Y2GeS (R-3m), neutral sulfur vacancy, in the sulfur-rich limit by DFT (r2SCAN) → energy of formation 5.16 eV
Ag8Bi7RuF32 (I4/mmm) by r2SCAN0 (remark: the magnetic order is undecided) → total magnetic moment per atom 0.10 μB per atom
Cr3MnAl2 (P4mm) by DFT (r2SCAN) → cell volume per atom 13.7 Å³ per atom
TaWB (Cmcm), (101) face by DFT (r2SCAN) → electron work function 4.70 eV
RuSe2 (ruthenium diselenide) (Pa-3) by DFT (r2SCAN) → shear modulus 103 GPa, Young's modulus of elasticity 252 GPa
defect chalcopyrite zinc gallium selenide by hybrid DFT (HSE06) → total magnetic moment per atom 0.00 μB per atom
Zr4MoC5 (R-3m) by DFT-PBEsol → cell volume per atom 12.1 Å³ per atom
Pt3Sn2Sb4 (Pm), (101) surface by DFT (r2SCAN) → surface formation energy 1.00 J/m2
Zr3C2 (R-3m), (01-15) face by DFT (r2SCAN) → electron work function 3.53 eV
NaMnAs (P4/nmm) by DFT (r2SCAN) → lowest antisite pair formation energy 2.31 eV
Li2ZnCl4 (lithium tetrachlorozincate) (Fd-3m) by DFT (r2SCAN) → theoretical Eg (direct) 4.95 eV
Li4Ir (P4/mcc) by r2SCAN+rVV10 → shear modulus 16 GPa, Young's modulus of elasticity 39 GPa
ThCd3 (P6_3/mmc) by DFT (r2SCAN) → cell volume per atom 24.9 Å³ per atom
chalcopyrite AgAlS2 (I-42d) by DFT (r2SCAN) → density ρ 3.90 g cm⁻³, energy above the convex hull of competing phases -80 meV/atom, cohesive energy of the solid 4.00 eV atom⁻¹ [measured: density = 3.94 g/cm³ (chalcopyrite)]
Gd2US5 (Pnma) by DFT (r2SCAN) → density ρ 6.74 g cm⁻³, energy above the convex hull of competing phases -5 meV/atom, cohesive energy of the solid 5.69 eV atom⁻¹
AgGa15Ge4Sb8Te4 (Cm) by r2SCAN+rVV10 → total magnetic moment per atom 0.00 μB per atom
Sc4CN (P2/m), helium at an interstitial site by DFT (r2SCAN) → interstitial helium binding energy -1.32 eV, excess volume of the cell with one added He atom over the pristine cell 2.7 Å^3, Δμ_tot of the cell upon incorporation of a single He atom 0.41 Bohr magnetons
Pb5Zr4TiO15 (PZT 80/20) (Cm) by HSE06 with spin-orbit coupling → theoretical bandgap energy 3.75 eV
BaDy2O4 (Pnma) by G₀W₀@r2SCAN (remark: 4f levels left out) → smallest direct quasiparticle gap from G0W0 on top of r2SCAN 5.41 eV, energy difference between the lowest direct and fundamental quasiparticle gaps (G₀W₀, r²SCAN starting point) 0.00 eV
Zr2GeTe (P6_3/mmc) by r2SCAN+rVV10 → mean surface energy of the equilibrium morphology 1.43 J/m2, percentage area of the main crystallographic form in the equilibrium habit 35 %, equilibrium morphology flatness 1, elongation of the equilibrium crystal habit 1.05, sphericity of the Wulff shape 0.95, energy of formation of a 5 nm nanocrystal -0.782 eV atom⁻¹
Mg8Mn3O11 (R-3m) by r2SCAN+U → bulk modulus B0 164 GPa
NaCN2H (Pbcm) by PBE0 → total magnetic moment per atom 0.00 μB per atom
olivine magnesium orthogermanate, ion: Cu, by: interstitial, directions: 1 by HSE06 (on a learned potential's structures, which DFT didn't relax again where its forces were small, with any size correction from that potential's own relaxations, and in HSE06's lattice) (remark: here with no correction for the supercell's size) → lowest barrier to long-range interstitial Cu migration with the HSE06 hybrid functional 1.158 eV
LaScSi (I4/mmm) by DFT-PBEsol → bulk modulus B0 64 GPa
Zr4Zn2O (C2/m) by DFT (r2SCAN) → formation enthalpy -1.02 eV atom⁻¹
U2Ir (C2/m) by DFT (r2SCAN) → formation enthalpy -0.37 eV atom⁻¹
Sr3Al2O6 (tristrontium aluminate) (R-3m) by hybrid DFT (HSE06) → theoretical bandgap energy 4.93 eV [measured: Sr3Al2O6 (Pa-3): band gap = 6.3 eV]
PbSnTe2 (R-3m) by evGW0 from r2SCAN → minimum direct band gap (evGW0) 0.68 eV
Sc7Ga2Te2 (Imm2) by DFT-PBEsol → shear modulus 41 GPa, Young's modulus of elasticity 104 GPa
PrPaO4 (I4_1/amd) by DFT (r2SCAN) (remark: 4f moments left out) → total magnetic moment per atom 0.00 μB per atom
Co2TiGe (Fm-3m), (110) face by DFT (r2SCAN) → Ead of Cl using r²SCAN -2.387 eV
Ga16Al16BiAs31 (Fmm2) by HSEsol → total magnetic moment per atom 0.00 μB per atom